Formula & Symmetry & System & Functional & Remark & Result & expt. \\
\hline
monoclinic calcium pyrovanadate & C2/m, #12 & - & HSE06, on the structure from r²SCAN, of the electrons alone, at long wavelengths & - & refractive index in HSE06 1.816; birefringence in HSE06 0.061 & - \\
orthorhombic YRhO3 & Pnma, #62 & - & DFT-r2SCAN & - & density 6.98 g/cm³; energy above competing phases -45 meV/atom; cohesive energy 6.06 eV/atom & - \\
Heusler Ru2MnSi & Fm-3m, #225 & - & DFT-r2SCAN & - & largest atomic moment 3.29 μB; magnetisation 0.00 T; size of the spin polarisation at Fermi level 0.0 %; lead of parallel spins over the best other order -79 meV per magnetic atom & - \\
CaPtGe & I41md & - & DFT-r2SCAN & - & energy above competing phases 13 meV/atom; states at Fermi level 0.42 per eV per atom & - \\
tetragonal Mg3Ga5 & P4/mmm, #123 & - & DFT-r2SCAN & - & density 4.82 g/cm³; energy above competing phases 84 meV/atom; cohesive energy 2.49 eV/atom; states at Fermi level 0.35 per eV per atom & - \\
tetragonal Ti8CO4 & P-4m2, #115 & - & r²SCAN+rVV10 & - & energy of formation -1.93 eV/atom & - \\
tetragonal tantalum phosphide & I41md, #109 & - & r²SCAN with spin-orbit coupling & - & mean spin splitting at the Fermi level in r2SCAN 151 meV & - \\
rhombohedral Ti3C2O2 & R-3m, #166 & - & r²SCAN+rVV10 & - & net moment 0.00 μB/atom & - \\
tetragonal SrCd4O5 & I4/m, #87 & - & DFT-r2SCAN & - & volume 13.8 Å³/atom & - \\
tetragonal BaO2 & I4/mmm & - & an optimally tuned hybrid (PBE-based) & - & tuned share of exact exchange at short range 34.4 %; spread of the Wannier function that it's tuned on 1.78 Å² & - \\
tetragonal BaAl3Si & I4mm, #107 & - & DFT-r2SCAN & - & phonon-limited resistivity at 300 K along the best direction 20.36 μΩ cm; ratio of the highest to the lowest resistivity by direction 3.46; phonon-limited resistivity at 77 K by Ziman's formula in r2SCAN 3.70 μΩ cm; rise of the phonon-limited resistivity with temperature at 300 K in r2SCAN 0.376 % per K; Drude lifetime of the electrons at 300 K in r2SCAN 9.9 fs; plasma energy in r2SCAN 4.30 eV & - \\
orthorhombic RbNaMg2F6 & Cmc21, #36 & - & DFT-r2SCAN & - & energy of formation -3.50 eV/atom & - \\
rhombohedral LaIn3O6 & R3, #146 & - & DFT-HSE06 & - & energy of formation -2.06 eV/atom & - \\
Si4O7S & P1 & - & r²SCAN+rVV10 & - & net moment 0.00 μB/atom & - \\
Ti2SnSb3 & Fmm2 & - & DFT-r2SCAN & - & net moment 0.00 μB/atom & - \\
orthorhombic NaCaIBr2 & Cmcm, #63 & carriers: both & a calculation of masses (PBEsol's bands fitted to HSE06's, with spin-orbit coupling only for holes) & - & least vertical distance from the electrons' band to the next, near its edge, in HSE06 0.60 eV; mean hole mass in HSE06 1.07 mₑ; hole mass in HSE06, in the lightest direction 0.39 mₑ; hole mass in HSE06, in the heaviest direction 35.06 mₑ; density-of-states mass of the holes in HSE06 2.46 mₑ; assured density-of-states mass of the holes in HSE06 1.93 mₑ & - \\
tetragonal Ti2Mn3NiC & P4/mmm, #123 & - & DFT-r2SCAN & - & volume 12.3 Å³/atom & - \\
orthorhombic antimony trioxide & Iba2, #45 & - & DFT-r2SCAN & - & energy of formation -1.38 eV/atom & Sb2O3 (phase not stated): formation enthalpy = -168.4 kcal/mol (298 K) \\
cubic K2LiAsF6 & Fm-3m, #225 & - & DFT-r2SCAN & - & density 3.33 g/cm³; energy above competing phases 76 meV/atom; cohesive energy 3.86 eV/atom & - \\
rhombohedral ScInSe2 & R-3m, #166 & - & r²SCAN+rVV10 & - & net moment 0.00 μB/atom & - \\
tetragonal Nb3RhH & P42/mmc, #131 & - & r²SCAN+rVV10 & - & density 8.98 g/cm³; energy above competing phases 83 meV/atom; cohesive energy 5.92 eV/atom; states at Fermi level 0.62 per eV per atom & - \\
NaLiAu & Pnma & - & DFT-r2SCAN & - & theoretical band gap 0.00 eV & - \\
orthorhombic Cs3LiAg2Te3 & Amm2, #38 & - & r²SCAN+rVV10 & without LO-TO splitting & top optical phonon 346 cm-1 & - \\
orthorhombic YZrCo2Ge4 & Immm, #71 & - & DFT-r2SCAN & - & volume 16.6 Å³/atom & - \\